Computed values

| formula | symmetry | system | functional | remark | result |
|---|---|---|---|---|---|
| low-density amorphous InGaZnO₄ (5.53 g/cm³) | - | O atom (bonded to 1 In, 1 Ga and 2 Zn; to 1 In and 3 Zn without the defect; 3.56 Å from the defect) at interstitial H (charge -1; as a hydroxyl; nearest metals Zn at 2.4 Å, Zn at 2.6 Å, In at 2.8 Å, Zn at 3.2 Å and In at 3.3 Å) | LAK on r²SCAN geometries | such values missed their lab check; a learned potential made the glass; metals trap two of the electrons, and in HSE06 such forms are almost never as stable as charge +1; the sign means little, as η is near 1 | ¹⁷O quadrupolar coupling constant C_Q -3.20 MHz |
| bare TiO₂-terminated tetragonal SrTiO₃(001) | - | etch step COF2(g) → COF (on 1 O and 1 Ti) + F (on 1 Ti) (COF2 breaking its C-F bond), 1.21 nm² surface cell | r²SCAN+rVV10 | not checked against measurements; no saddle was found | ΔE‡ relative to the initial state 0.00 eV |
| Si₃N₄ capped with SiO₂ | - | N atom (bonded to 4 Si at 1.74 to 2.02 Å; 2.4 Å from the defect's centre; 6.1 Å into the amorphous Si3N4 from the interface) at an N vacancy (charge -3; 4.6 Å into the amorphous Si3N4 from the interface) in a stack | PBEsol ΔSCF on HSE06 geometries | atoms' shifts narrowly missed their lab check; one small model of the interface; atoms move off their sites | N 1s core-level shift (CLS) referenced to the same atom in the defect-free cell -0.87 eV; initial-state N 1s binding energy shift relative to the same atom in the defect-free structure -0.58 eV; final-state contribution to the N 1s core-level shift relative to the same atom without the defect -0.29 eV |
| SiH₃OC(CF₃)(CHC(CF₃)(O))/Ir(211) | - | - | optB88-vdW//rev-vdW-DF2 | the same calculation in rev-vdW-DF2 missed its lab check; some starts fell apart, so it may be short-lived | surface binding energy of the adsorbate, Eb (negative if bound) -2.72 eV; formation energy w.r.t. H₂O(g), CH₄(g), SiH₄(g), HF(g) and H₂(g) 6.50 eV |
| the gas-phase reaction ReO3(OtBu) → ReO3(OH) + Me2C=CH2 | - | - | CCSD(T)//PBE0-D3(BJ) | not checked against measurements | enthalpy change of the reaction at 298 K 89.4 kJ mol⁻¹ |
| amorphous SiO2 with 4.1 OH per nm² | - | C atom (in C7H8OSi; bonded to 3 H and O) of the adsorbed product of the step O-H* + O-SiPh(OMe)2* → (O)2SiPh(OMe)* + MeOH (earlier: SiPh(OMe)3 binds at O-H and loses OMe as MeOH), coverage 0.69 per nm² | r²SCAN ΔSCF on r²SCAN+rVV10 geometries | not checked against measurements; one small patch, and a learned potential made the glass; the surface is metastable, as it has a lower form; the product may have lower forms | core-level C 1s binding-energy shift (relative to C bonded to 3 H and O in gaseous SiPh(OMe)3) 0.14 eV; initial-state part of the C 1s shift (relative to C bonded to 3 H and O in gaseous SiPh(OMe)3) 0.77 eV; final-state (screening) part of the C 1s shift (relative to C bonded to 3 H and O in gaseous SiPh(OMe)3) -0.63 eV |
| ScAl₃ | Pm3̄m | freestanding 0.24 nm (111) film, 1-atom-thick layer | r2SCAN | this method missed its lab check on elements' work functions | work function Φ 4.27 eV |
| gaseous SnMe3(tBu) | - | name: (tert-butyl)trimethyltin | binary-encounter-Bethe (BEB) theory on Hartree-Fock orbitals with an ωB97M-V threshold | not checked against measurements | k_ion (Maxwellian electrons, kBT = 2 eV) 6.2e-16 m³/s; k_ion (Maxwellian electrons, kBT = 3 eV) 4.8e-15 m³/s; k_ion (Maxwellian electrons, kBT = 5 eV) 3.1e-14 m³/s; k_ion (Maxwellian electrons, kBT = 10 eV) 1.6e-13 m³/s |